Simulation summary

compound & symmetry & case & theory & result \\
\hline
NbRh$_{2}$Al$_{3}$ & P4/mmm & (1 1 0) surface plane, 6.2 Å thick film & r2SCAN+SOC & surface energy γ 2.08 J m⁻² \\
Ca$_{3}$ZnCd$_{3}$ & Imm2 & - & r2SCAN & electronic DOS in a window of about ±0.4 eV centered on the Fermi energy 0.614 states/eV per atom; shear modulus (VRH average) 17.53 GPa; E$_{Hill}$ 45.06 GPa; ΔE$_{mix}$ vs. Immm Ca$_{3}$Zn$_{4}$ and Immm Ca$_{3}$Cd$_{4}$ 2.478 meV atom⁻¹; polycrystalline Poisson's ratio ν (Hill average) 0.285; longitudinal wave velocity of the polycrystalline aggregate 3.567 km/s \\